tetragonal SrMgPdSi2 in I-4m2, #119 | r2SCAN | lattice constant a 4.270 Å | lattice constant c 10.85 Å
trigonal ZrPdSi in P31m, #157 | HSE06 | density of states within about 0.4 eV of the Fermi level 0.340 states/eV per atom
hexagonal Y2RuFe3 in P63/mmc, #194 | PET-OMat-S (machine-learned potential) | volume 16.2 Å³ per atom
cubic Rh2ZnGe (110) surface in Fm-3m, #225, 6.3 Å slab | PET-MAD-S 1.6 (machine-learned potential) | surface energy 1.44 J/m²